DFT results

| crystal | functional | remark | result |
|---|---|---|---|
| substitutional Sn–S vacancy complex, with Sn at the Mo site, in freestanding monolayer 2H-MoS<sub>2</sub> | r2SCAN+rVV10 | not checked against measurements | formation energy when neutral (from α-Sn, bcc Mo and α-S) 7.06 eV |
| substitutional Ta–Se vacancy complex, with Ta at the W site, in freestanding monolayer 2H-WSe<sub>2</sub> | r2SCAN+rVV10 | a lower bound, as the guest's own compounds aren't counted; not checked against measurements | energy of formation when neutral, tungsten-rich, taking tantalum from its bcc crystal 1.26 eV; energy of formation when neutral, selenium-rich, taking tantalum from its bcc crystal 0.45 eV |